Calculated properties

r2SCAN gives interstitial B at the coincidence interface of Al-terminated θ-CuAl2(001) with TiN(001) (most stable solute position, Γ = 1/0.72 atoms/nm², 1:4 interface supercell, twisted by 0°, TiN lattice strained 0.3% and 0.3%) (remark: an idealized interface, with no sites tried inside the TiN) a shortest B-Al distance from the solute of 2.28 Å, a shortest B-Ti distance from the solute of 2.70 Å, a shortest B-Cu distance from the solute of 3.09 Å, a Bader charge of the B solute of -2.79 e and a Voronoi volume of the B solute of 12.0 Å³.